- Pd2Te3 (space group R-3c, No. 167), (10-11) surface, 5.8 Å thin film: HSE (remark: doubtful: it includes the strain energy of another functional's geometry) specific surface energy 0.41 J m-2
- AgGaO2 (space group Pna21), (100) surface, 10.9 Å film: r2SCAN+rVV10 (remark: doubtful: it includes the strain energy of another functional's geometry) specific surface energy 1.16 J m-2